First-principles data

[HSE06] VOF [Pmn21]: HSE06 band gap = 2.22 eV
[HSE06] Sr2CrRuO6 [Cmc21]: HSE06 band gap = 1.97 eV